Calculations on Ag<sub>8</sub>In (I4/mmm) with mBEEF yield a mean atomic volume of 17.9 Å^3/atom.
Calculations on Ag<sub>2</sub>CdSiSe<sub>3</sub>Te (Cm) (under biaxial strain of -3% in the (100) plane) with PET-OMAD-S (machine-learned potential) (remark: without LO-TO splitting) yield an ω<sub>max</sub>(Γ) of 410 cm⁻¹.